First-principles data

gaseous CHFBr2, name: dibromofluoromethane
functional: ωB97X-D3(BJ)
bond angle ∠(F–C–H): 110 deg